Calculated properties

- AsGa, manganese-on-gallium substitution (Mn(Ga)), charge -1, spin 5/2, about Td symmetry, nucleus: As with 3 Ga at 2.42 Å and 1 Mn at 2.51 Å, 2.51 Å from the atom with the most spin, mean of 4 alike: PBEsol on HSE06 geometries (remark: the isotropic part lacks core polarization; in a test radical the isotropic part was over 25% off the all-electron value) ⁷⁵As isotropic hyperfine coupling constant a_iso 5.40 MHz, axial component T of the As-75 hyperfine tensor (A∥ = a_iso + 2T) 0.08 MHz